single H2O inserted as an intact molecule or an OH pair into a low-density (5.53 g/cm³) a-InGaZnO₄ model, averaged over void-adjacent sites; HISS (remark: a learned potential made the glass; not checked against measurements, and a related check on crystals missed); E(2 OH) − E(intact molecule) -0.52 eV
monoclinic HfO2 in P21/c, Sn on Hf's site next to Ti on Hf's site, charge 0, atom: Sn with 7 O at 2.02 to 2.44 Å, part of the defect; DFT (r2SCAN); QTAIM atomic charge of Sn in the ground state 2.56 e
beta-Si3N4 in P63/m, Hf on Si's site next to a vacancy of N, on the N site with 3 Si neighbours at a mean 1.73 Å, net spin 1 μB at charge +2 and 0 μB at charge +1; HISS (remark: one charge is never the lowest (negative U)); total mass-weighted distortion ΔQ (+2/+1) 4.61 amu^½ Å; maximum atomic displacement between charge states +2 and +1 0.72 Å
h-BN in P6₃/mmc, B vacancy defect, at the measured lattice, charge 0, spin 1/2, about C2v symmetry, nucleus: B with 3 N at 1.40 to 1.45 Å, 1.4 Å from the atom with the most spin, mean of 2 alike; r²SCAN on HSE06 geometries (remark: may be spin-contaminated); CQ(¹¹B) 3.54 MHz; N↑ − N↓ in the atom's Voronoi cell 0.001 electrons
wurtzite BeO in P63mc, Zn migration by the vacancy mechanism, path: the lowest for long-range travel within one plane, on Be's site, paired with a vacancy of Be, charge -2; DFT (r2SCAN) (remark: not checked against measurements); diffusion energy barrier 1.70 eV
amorphous SiO2 between Mo(110) electrodes with 1.8 more O per nm², added B atom (bonded to 2 O at 1.39 to 1.40 Å and 3 Mo at 2.27 to 2.67 Å; 1.7 Å into the amorphous SiO2 from the electrode's outer plane) at interstitial B (1.7 Å into the amorphous SiO2 from the electrode's outer plane) in a stack; r²SCAN ΔSCF (remark: atoms' shifts narrowly missed their lab check; one small model of the interface; the stack has a lower, rebuilt form; includes a wider rearrangement of the stack; the oxide's binding energies are probably too high); B 1s XPS peak position in binding energy (EF = 0, calibrated to one measured peak) 190.66 eV
the gas-phase ligand exchange Pt(CH3)2(cod) + AlH(CH3)2 → PtH(CH3)(cod) + Al(CH3)3, cod: 1,5-cyclooctadiene; PW6B95-D3(BJ)//ωB97X-D3(BJ) (remark: not checked against measurements); molar reaction enthalpy ΔrH at T = 298 K -38.8 kJ/mol
bare Mo(110), band of the C-C stretch of CH3 bonded to C (mixed with the bend of CH bonded to two C and O; rock of CH3 bonded to C; the higher in wavenumber of 2 such; one mode per cell) at the reacting site after the step AlMe2(OiPr) → AlMe(OiPr)* + Me*, 1.1 nm² cell; rev-vdW-DF2 (remark: not checked against measurements; the product may have lower forms); IR intensity per cell from the dynamic dipole normal to the surface 0.0 km/mol